First-principles data

r²SCAN gives Sm2Ni2Si2I (space group P-4m2) (remark: 4f levels left out) a calculated band gap of 0.0 eV.